Calculated properties

Task: estimate the r2SCAN+rVV10 result for wurtzite GaN co-doped with Li (4.17% of cation sites) and Hf (8.33% of cation sites) (stress-free, one quasi-random Ga42Hf4Li2N48 cell).
Answer: effective coordination number of N 4.0 and mean bond length of N 1.958 Å